Q: What does HSE give for interstitial C in amorphous ZrO2 (mean over sites) (remark: this method missed its lab check; a learned potential made the glass)?
A: The ε_vert(+1→0) − E_VBM is 4.56 eV, the E_C − E_t, vertical transition +1 → 0 is 0.66 eV, the ε_vert(0→+1) − E_VBM is 2.01 eV, the E_C − E_t, vertical transition 0 → +1 is 3.20 eV, the ε_vert(-1→0) − E_VBM is 2.15 eV and the E_C − E_t, vertical transition -1 → 0 is 3.05 eV.